Computed values

TiAl(101) coating on Sr-terminated SrHfO3(101) | r²SCAN+rVV10 | equilibrium interfacial distance d_0 2.47 angstrom
Pt(111) coating on LaInO3(100) | r²SCAN+rVV10 | equilibrium interfacial distance d_0 1.97 angstrom
Au(111) coating on BeO(10−10) | r²SCAN+rVV10 | equilibrium interfacial distance d_0 2.69 angstrom
TiN(001) coating on polar orthorhombic hafnia-structured ZrO2(210) | r²SCAN+rVV10 | equilibrium interfacial distance d_0 1.97 angstrom
Ag(111) coating on rutile-structured SiO2(100) | r²SCAN+rVV10 | equilibrium interfacial distance d_0 2.78 angstrom
AgMg(110) on SrF2(111) (fluorite structure) | r²SCAN+rVV10 | equilibrium interfacial distance d_0 2.19 angstrom
Ag(001) on Li3PO4(110) (lithiophosphate structure) | r²SCAN+rVV10 | equilibrium interfacial distance d_0 2.43 angstrom
Sb(0001) coating on PbF2(111) | r²SCAN+rVV10 | equilibrium interfacial distance d_0 3.08 angstrom
NiAl(110) coating on Mo2C(101) | r²SCAN+rVV10 | equilibrium interfacial distance d_0 1.90 angstrom
Au(001) coating on BaF2(111) | r²SCAN+rVV10 | equilibrium interfacial distance d_0 2.59 angstrom
Tl(0001) coating on YPO4(100) | r²SCAN+rVV10 | equilibrium interfacial distance d_0 2.38 angstrom
Cr(110) on Hf-ended SrHfO3(010) (orthorhombic perovskite structure) | r²SCAN+rVV10 | equilibrium interfacial distance d_0 1.62 angstrom
Hf(0001) coating on tetragonal zirconia-structured HfO2(101) | r²SCAN+rVV10 | equilibrium interfacial distance d_0 1.19 angstrom
Pt(001) coating on β-gallia-structured Al2O3(100) | r²SCAN+rVV10 | equilibrium interfacial distance d_0 2.47 angstrom
Mo(110) coating on rutile-structured SiO2(100) | r²SCAN+rVV10 | equilibrium interfacial distance d_0 1.88 angstrom
CoAl(110) coating on Al-terminated LiAlO2(101) | r²SCAN+rVV10 | equilibrium interfacial distance d_0 1.58 angstrom
Pt(111) coating on LiNbO3(11−20) | r²SCAN+rVV10 | equilibrium interfacial distance d_0 1.97 angstrom
Sb(0001) on CaF2(111) (fluorite structure) | r²SCAN+rVV10 | equilibrium interfacial distance d_0 3.10 angstrom
Rh(001) coating on polar orthorhombic hafnia-structured ZrO2(210) | r²SCAN+rVV10 | equilibrium interfacial distance d_0 1.64 angstrom
Mo(110) coating on LiYF4(112) | r²SCAN+rVV10 | equilibrium interfacial distance d_0 2.02 angstrom
Ni(111) coating on LaAlO3(10−10) | r²SCAN+rVV10 | equilibrium interfacial distance d_0 1.29 angstrom
Ga(010) coating on AlF3(01−12) | r²SCAN+rVV10 | equilibrium interfacial distance d_0 1.54 angstrom
Ir(111) coating on rutile-structured TiO2(101) | r²SCAN+rVV10 | equilibrium interfacial distance d_0 1.75 angstrom
NiAl(110) coating on Al-terminated LiAlO2(101) | r²SCAN+rVV10 | equilibrium interfacial distance d_0 1.67 angstrom
Pt(111) coating on LiTaO3(10−10) | r²SCAN+rVV10 | equilibrium interfacial distance d_0 1.98 angstrom
Cu(111) on LaScO3(010) (orthorhombic perovskite structure) | r²SCAN+rVV10 | equilibrium interfacial distance d_0 1.78 angstrom
Rh(111) coating on Ti-terminated PbTiO3(100) | r²SCAN+rVV10 | equilibrium interfacial distance d_0 2.02 angstrom
Ir(001) coating on Na2O(111) | r²SCAN+rVV10 | equilibrium interfacial distance d_0 2.81 angstrom
Al(001) coating on YOF(0001) | r²SCAN+rVV10 | equilibrium interfacial distance d_0 2.19 angstrom
Cu3Au(111) on SrF2(111) (fluorite structure) | r²SCAN+rVV10 | equilibrium interfacial distance d_0 2.37 angstrom
Pd(111) coating on Ta2O5(100) | r²SCAN+rVV10 | equilibrium interfacial distance d_0 2.06 angstrom
Ti(0001) coating on NaCl(001) | r²SCAN+rVV10 | equilibrium interfacial distance d_0 1.97 angstrom